With r²SCAN+rVV10, we obtain for H2O adsorbed on a full inhibitor layer of pyridine (bound by pyridine → C5H4N* + ½ H2; 4.7 per nm²) on bare Cu(111) (1.48 nm² cell) a nearest-neighbour distance from the molecule's H to surface C of 2.37 angstrom and a sum of the Bader net atomic charges over the adsorbed molecule of -0.03 e.